DFT results

orthorhombic SiGe(100) (Pnma, #62), hydrogen-terminated film, 13.1 Å thick; DFT-PBE; distance between the slab's top and bottom atomic planes, not counting H: 10.56 angstrom; shortest distance between non-H atoms: 2.374 angstrom
hexagonal diamond tin(0001) (P63/mmc, #194), hydrogen-terminated film, 11.3 Å thick; DFT-PBEsol; distance between the slab's top and bottom atomic planes, not counting H: 8.405 angstrom; shortest distance between non-H atoms: 2.807 angstrom
diamond cubic Si (Fd-3m), (001) surface, 8.2 Å film, hydrogen-capped; DFT-PBEsol; distance between the slab's top and bottom atomic planes, not counting H: 6.741 angstrom; shortest distance between non-H atoms: 2.342 angstrom
hexagonal Ge3Si(10-10) (P63mc, #186), hydrogen-terminated film, 13.7 Å thick; DFT-PBEsol; distance between the slab's top and bottom atomic planes, not counting H: 12.58 angstrom; shortest distance between non-H atoms: 2.398 angstrom
monoclinic GeSi3(100) (C2, #5), hydrogen-terminated film, 6.7 Å thick; DFT-PBE; distance between the slab's top and bottom atomic planes, not counting H: 4.653 angstrom; shortest distance between non-H atoms: 2.312 angstrom
monoclinic Ge2Si3(110) (C2/m, #12), hydrogen-terminated film, 7.7 Å thick; DFT-PBEsol; distance between the slab's top and bottom atomic planes, not counting H: 7.373 angstrom; shortest distance between non-H atoms: 2.345 angstrom
trigonal SnSi3(11-20) (P3m1, #156), hydrogen-terminated film, 4.0 Å thick; DFT-PBEsol; distance between the slab's top and bottom atomic planes, not counting H: 2.127 angstrom; shortest distance between non-H atoms: 2.342 angstrom
monoclinic GeSi2(001) (C2/m, #12), hydrogen-terminated film, 11.5 Å thick; DFT-PBE; distance between the slab's top and bottom atomic planes, not counting H: 10.42 angstrom; shortest distance between non-H atoms: 2.366 angstrom